Computed values

compound	system	method	remark	+1/-1 trap level above the Si0.75Ge0.25 valence band edge [eV]
H_i near the SiO2/Si0.75Ge0.25(110) interface, Si0.75Ge0.25 coherently strained to Si	Si0.75Ge0.25 side of interface 1, 0.2 Å in, coordinated by 1 Si when charged +1 and by 1 Si when charged -1	DFT (r2SCAN)	one site in one model; its rebonding leaves an atom further out short of a bond; its depth differs with its charge; the same calculation in HSE06 missed its lab check	0.41